BaTeCl6 in C2/m by r2SCAN+rVV10 => hole effective mass at 11° from [101] 0.37 m₀, m$_h$* along b 0.57 m₀, hole effective mass at 4° from [10$\bar{1}$] 0.75 m₀
AgLa$_3$SiTe$_7$ in P6$_3$ by r2SCAN+rVV10 => effective mass of holes in the a–b plane 0.90 m₀, c-axis hole effective mass 1.3 m₀